DFT results

| crystal | system | method | remark | result |
|---|---|---|---|---|
| aqueous Si–C hydrolysis by H2O in SiC or SiCO modeled as a Si(OH)3-CH2SiH3 cluster | 3 additional explicit water molecules, pure water, associative mechanism | LC-ωPBE-D3(BJ)/SMD//B3LYP-D4 | this method missed its lab check; in ωB97M-V/SMD it lies below a neighboring minimum, so is no barrier from that side | free energy of activation from the separated reactants to the first transition state at 25 °C (Si–O bond formation with 2 hydrogen transfers) 107.5 kJ/mol |
| aqueous cleavage of the Ti-N bond of Ti(OH)3-NHTi(OH)3 (a cluster model of the oxidised surface of a nitride of Ti) by NH2OH (by its O) | 3 extra explicit H2O, [etchant] = 1 M, incoming ligand coordinates to the metal first | LC-ωPBE-D3(BJ)/SMD//B3LYP-D4 | this method missed its lab check; in ωB97M-V/SMD it lies below a neighboring minimum, so is no barrier from that side; includes the metal's uptake of water; the metal may hold too few waters; forms with a further bridge, which can be much lower, were left out | Gibbs free energy of the first transition state (Ti-O bond formation) relative to the separated reactants at 25 °C -4.6 kJ/mol; ΔG of TS2 vs. separated reactants (H transfer, 25 °C) -9.7 kJ/mol |
| cleavage of the Si–Br bond in the SiH2(SiH3)–Br cluster model of halogen-etched silicon by HF2⁻ in aqueous solution | with 3 extra explicit water molecules and 1 M etchant, via an associative route | LC-ωPBE-D3(BJ)/SMD//B3LYP-D4 | this method missed its lab check; no saddle was found, so a constrained structure stands in for it; in ωB97M-V/SMD it lies below a neighboring minimum, so is no barrier from that side | Gibbs free energy of the first transition state (Si-F bond formation) relative to the separated reactants at 25 °C 28.7 kJ/mol |
| the aqueous cleavage of the Si-O bond of SiF2-O in the ring SiF2O(SiH2O)4 (a cluster model of SiO2) by F⁻ | 3 further explicit waters, etchant at 1 mol/L, associative path | ωB97M-V/SMD//B3LYP-D4 | this method missed its lab check; in ωB97M-V/SMD it lies below a neighboring minimum, so is no barrier from that side | Gibbs free energy of the first transition state (Si-F bond formation) relative to the separated reactants at 25 °C 20.3 kJ/mol; free energy of the Si–O bond-breaking transition state TS4 relative to the isolated reactants at 25 °C 15.7 kJ/mol |
| aqueous oxidation of the Si-H bond of SiH-H on an edge of a ten-atom cage cut from silicon and capped with H, as on a (100) face (a cluster model of silicon) by H2O2 | microsolvated by 3 additional H2O, c(etchant) = 1 mol/L, oxidation in multiple steps | r2SCAN-D4/SMD//B3LYP-D4 | this method missed its lab check; in ωB97M-V/SMD it lies below a neighboring minimum, so is no barrier from that side | free energy of activation from the separated reactants to the first transition state at 25 °C (Si–O bond formation with 2 hydrogen transfers) 83.1 kJ/mol |
| breaking of the silicon–oxygen bond of SiF3-OGe(OH)3, a cluster mimicking the oxide formed from SiGe, by the F⁻ ion in water | with 3 extra explicit water molecules and 1 M etchant, via an associative route | LC-ωPBE-D3(BJ)/SMD//B3LYP-D4 | this method missed its lab check; no saddle was found, so a constrained structure stands in for it; in ωB97M-V/SMD it lies below a neighboring minimum, so is no barrier from that side | Gibbs free energy of the first transition state (Si-F bond formation) relative to the separated reactants at 25 °C 15.8 kJ/mol |
| the aqueous cleavage of the Si-O bond of SiF3-OSiH3 (a cluster model of SiO2) by HF2⁻ | 3 further explicit waters, etchant at 1 mol/L, associative path | DLPNO-CCSD(T)/CBS//B3LYP-D4 plus ωB97M-V/SMD solvation | this method missed its lab check; in ωB97M-V/SMD it lies below a neighboring minimum, so is no barrier from that side | ΔG‡(TS1) vs. separated reactants (Si–F formation + H transfer, 25 °C) 24.0 kJ/mol; Gibbs energy ΔG of transition state 3 (hydrogen transfer step) with respect to infinitely separated reactants at 25 °C -29.2 kJ/mol |
| the aqueous cleavage of the Si-O bond of Si(OSiH3)2F-OSiH3 (a cluster model of SiO2) by H2PO4⁻ | 3 further explicit waters, etchant at 1 mol/L, associative path | r2SCAN-D4/SMD//B3LYP-D4 | this method missed its lab check; in ωB97M-V/SMD it lies below a neighboring minimum, so is no barrier from that side | Gibbs free energy of the first transition state (Si-O bond formation) relative to the separated reactants at 25 °C 34.7 kJ/mol |